First-principles data

| compound | space group | case | method | remark | ionization potential [eV] | measured |
|---|---|---|---|---|---|---|
| GaAl2PAs2 | I-4m2 | (100) surface, 8.0 Å film | GGA-PBE | - | 5.28 | - |
| As1 Ga1 In1 P1 | - | slab model of the (11-20) surface, roughly 8 angstroms thick, using the ordered phase's crystallographic axes, outermost arsenic atoms replaced by antimony | GGA-PBE | - | 5.01 | - |
| Sr<sub>2</sub>ZrTiO<sub>6</sub> (strontium zirconium titanium oxide) | No. 87 | (100) slab, 11.4 Å slab | GGA-PBE | - | 6.04 | - |
| As2 Ga3 P1(100) | No. 119 | 4.0 Å slab | GGA-PBE | - | 5.23 | - |
| hexagonal MoTe<sub>2</sub> | - | two-dimensional crystal, 3 ML | r²SCAN | - | 4.95 | MoTe2 (P63/mmc): ionisation energy = 4.9 eV ((0001) face, photoemission) |
| TlGaTe<sub>2</sub> (thallium gallium telluride) | No. 140 | (101) slab, 5.3 Å slab | GGA-PBEsol | - | 4.87 | - |
| ScGaO<sub>3</sub> (scandium gallium oxide) | No. 148 | (11-20) slab, 7.8 Å slab | LDA | - | 6.94 | - |
| Pb4 S1 Se3(110) | No. 123 | 12.1 Å slab | GGA-PBE | doubtful: the k-points may have missed a band edge, or a crossing of bands | 4.41 | - |
| C1 Si3(11-20) | No. 156 | 8.4 Å slab | LDA | - | 4.84 | - |
| ZnCdO2 | P4/mmm | (110) surface, 6.8 Å film | r²SCAN | - | 4.71 | - |
| InGaSb<sub>2</sub> (indium gallium antimonide) | No. 156 | (11-20) slab, 6.8 Å slab | GGA-PBEsol | - | 4.83 | - |
| zinc blende SiC(110) | - | hydrogen-terminated film, 9.3 Å thick | LDA | - | 5.24 | - |
| Hf1 O7 Si1 Y2(010) | No. 8 | 13.8 Å slab | GGA-PBEsol | - | 5.63 | - |
| open-framework Si (Si24) | - | (001) slab, hydrogen-terminated film, 6.3 Å thick | GGA-PBEsol | - | 4.49 | - |
| Cl1 Cs1 I1 Tl1(110) | No. 99 | 10.3 Å slab | r²SCAN | - | 5.18 | - |
| TaNbP<sub>2</sub> (tantalum niobium phosphide) | No. 7 | (010) slab, 14.1 Å slab | GGA-PBE | - | 4.10 | - |
| MgSnIBr5 | - | sheet | LDA | doubtful | 7.04 | - |
| rucklidgeite (PbBi<sub>2</sub>Te<sub>4</sub>) | - | two-dimensional crystal, 2 ML | optB86b-vdW | - | 5.22 | - |
| InSb (indium antimonide) | - | slab model of the (10-10) surface, ca. 12 Å thick, outermost antimony exchanged for bismuth | rVV10 | - | 4.19 | - |
| Mo1 S1 Se1 | - | two-dimensional crystal | GGA-PBE | doubtful | 6.01 | - |
| Hf2 N2 O1(101) | No. 139 | 3.7 Å slab | r²SCAN | - | 5.40 | - |
| orthorhombic SrHfO<sub>3</sub>(001) | No. 62 | 11.5 Å slab | GGA-PBE | - | 5.69 | - |
| Ba-Ag-Bi compound BaAgBi | No. 194 | (11-20) slab, 9.8 Å slab | GGA-PBEsol | - | 3.54 | - |
| InGaSe<sub>2</sub> (indium gallium selenide) | No. 164 | two-dimensional crystal, 2 ML | LDA | - | 5.72 | - |